Computed values

Within r2SCAN+rVV10, orthorhombic PbZrO3(001) grown on cubic TiCoSb(100) is found to have a W_sep of 1.88 J/m², a minimum distance across the interface d_min of 1.88 angstrom and a potential step due to the interface dipole of -0.493 eV.

Within r2SCAN+rVV10, hexagonal NiSb(10-11) grown on monoclinic Al2O3(100) (remark: this method failed a lab check: work of separation) is found to have a W_sep of 0.872 J/m².

a tetragonal YSi2(001) contact on tetragonal ZnSnP2(100) was studied in r2SCAN+rVV10 with HSE06 band edges (remark: this method failed a lab check: a barrier's change between two metals on one substrate), where its electron injection barrier equals 0.878 eV and its hole injection barrier equals 0.839 eV.

Within r2SCAN+rVV10, cubic GaAs(110) grown on tetragonal Ba2ZnN2(001) is found to have a W_sep of 0.515 J/m², a minimum distance across the interface d_min of 3.41 angstrom and a potential step due to the interface dipole of 2.75 eV.

L12 ScRh3(110) grown on tetragonal AlInP2(100) [zincblende (110)] was studied in r2SCAN+rVV10 (remark: this method failed a lab check: work of separation), where its W_sep equals 3.75 J/m².

P63/mmc BN(0001) on R-3m RbLuO2(0001) was studied in r2SCAN+rVV10, where its W_sep equals 0.202 J/m², its minimum distance across the interface d_min equals 3.48 angstrom and its potential step due to the interface dipole equals 0.171 eV.

Within r2SCAN+rVV10 with HSE06 band edges, a hexagonal TaS2(0001) contact on orthorhombic BaPdS2(010) (remark: this method failed a lab check: a barrier's change between two metals on one substrate) is found to have an electron injection barrier of 0.598 eV and a hole injection barrier of 0.604 eV.

Within r2SCAN+rVV10, the Pt(111)–corundum-type In2O3(0001) interface (remark: this method failed a lab check: a work of adhesion's change between two substrates) is found to have a W_sep of 1.30 J/m², a work of adhesion (capped at twice the metal surface energy) of 1.30 J/m² and a contact angle (CA) of 112 degrees.